DFT results

compound & space group & system & theory & remark & result & observed \\
\hline
NbS2 & No. 166 & - & PBE+D3(BJ) & - & lattice constant a 3.318 Å; lattice constant c 17.78 Å; density 4.615 g/cm³; mean distance to the nearest neighbour 2.466 Å; mean spacing of the layers 5.928 Å & NbS2 (phase not stated): density 4.4 g/cm³ \\
ordered SnS0.5Se0.5 & No. 31 & neutral selenium vacancy, supercell of 32 atoms & rev-vdW-DF2 & - & theoretical widest gap near the Fermi level 0.408 eV; theoretical gap between filled and empty levels 0.408 eV & - \\
ordered Hf0.25Ti0.75N & No. 166 & neutral titanium vacancy (site 1 of 2), supercell of 32 atoms & GGA-PBEsol & doubtful: the average over energy may be far from the value at the Fermi level itself, and can even change the other way & density of states within about 0.4 eV of the Fermi level 0.367 states/eV per atom & - \\
ordered HgS0.5Te0.5 & No. 160 & - & r²SCAN & doubtful & energy of formation -0.15 eV/atom & - \\
CdZn2O3 & Cm & neutral Cd-on-Zn antisite (site 2 of 4), 36-atom cell, from the pure elements & revPBE & doubtful: it includes the strain energy of another functional's geometry & defect formation energy 1.36 eV & - \\
Ca6N2AsP & No. 31 & - & GGA-PBE & - & hole mass (harmonic mean over directions) 0.345 m_e & - \\
In2AlAs2Sb & No. 44 & - & HSE06+D3(BJ) & - & theoretical smallest direct gap 0.724 eV & - \\
Al4BAs5 & Cm & Zn substituting for Al (site 3 of 4), 1 in 12 & r²SCAN & - & lattice constant a 6.736 Å; lattice constant b 3.891 Å; lattice constant c 16.23 Å; mean distance from the doped site to its 4 nearest neighbours 2.419 Å; change in volume per atom -0.325 % & - \\